Simulation summary

orthorhombic PdNiBa2O5 (Cmc2_1) by r²SCAN+U -> local magnetic moment on Ni 1.67 μ_B, local magnetic moment on Pd 0.14 μ_B
orthorhombic Mn2B (Fddd) by r²SCAN -> net magnetic moment μ 0.00 μB/atom
Rb2KVF6 (C2/m) by r²SCAN+U -> local magnetic moment on V 1.54 μ_B
orthorhombic Sn2Sc5Ge2 (Cmce) by r²SCAN -> E_f -0.83 eV per atom
orthorhombic CsCuCm2S4 (Cmcm) by r²SCAN+rVV10 -> E_f -1.83 eV per atom
monoclinic IrNi8Fe2 (C2/m) by r²SCAN -> B_0 221 GPa
cubic potassium metaantimonate by r²SCAN -> n-type DOS effective mass 0.38 m_0, conduction-band effective DOS at room temperature 6e+18 cm^-3, E_CB2 − E_CB1 1.58 eV, hole eff. mass 12 m_0, DOS effective mass m*_DOS (holes) 5.9 m_0, valence band effective density of states N_v at room temperature 3.6e+20 cm^-3
triclinic C12H24Cl4CuN6O8S2 (P-1) by r²SCAN+rVV10 shifted to the HSE06 gap -> refractive index for 589 nm light polarised at an angle of 19° to the b-axis 1.57, refractive index for 589 nm light polarised at an angle of 26° to the a-axis 1.78, refractive index (589 nm, 20° from c) 1.88
rhombohedral PaEr3Rb3S8 (R-3m) by r²SCAN+rVV10 -> electron effective mass m* 0.77 m_0
BaLaMnNbO6 (P1) by HSE06 -> calculated bandgap 3.48 eV
tetragonal Ga4AuRh3La2 (P-4m2) by r²SCAN -> Fermi-level DOS projected onto La 5d orbitals (per eV per La atom) 0.95, Fermi-level DOS projected onto La 4f orbitals (per eV per La atom) 0.12, Fermi-level DOS projected onto Rh 4d orbitals (per eV per Rh atom) 0.81, Fermi-level DOS projected onto Au 5d orbitals (per eV per Au atom) 0.26, Fermi-level DOS projected onto Ga 4s orbitals (per eV per Ga atom) 0.061, Fermi-level DOS projected onto Ga 4p orbitals (per eV per Ga atom) 0.62
ScMgIrPt (P4mm) by r²SCAN -> spectral width of the hyperbolic regime 0.00 eV, ⟨ε_2^inter⟩ (800–2500 nm) 70
hexagonal Ga2NiNb6 (P-62m) by r²SCAN -> interband ε_2 at 3 eV 18, interband ε_2 at 5 eV 11
monoclinic Ga2Zn8Au (C2/m) by r²SCAN -> average Bader charge of Au -1.01 e, average Bader charge of Zn 0.16 e, average Bader charge of Ga -0.12 e
tetragonal WTa2O6 (P4_2/mnm) by r²SCAN+U -> average volume per atom 11.9 Å³ per atom
orthorhombic CuCo3Y4 (Pmm2) by r²SCAN -> average Bader volume per Y atom 17.7 Å³, average Bader volume per Co atom 24.4 Å³, average Bader volume per Cu atom 24.4 Å³